Computed values

gaseous MoO2(OEt)⁻ (singlet, anion of: ethoxodioxomolybdenum) was studied in r2SCAN-D4//ωB97X-D3(BJ), where its electronic energy of the triplet relative to the singlet equals 0.17 eV.